Simulation summary

Ag6 Au2 Rh1 (Immm, No. 71); DFT (r2SCAN); mean distance from Ag to its 12 nearest neighbours: 2.883 Å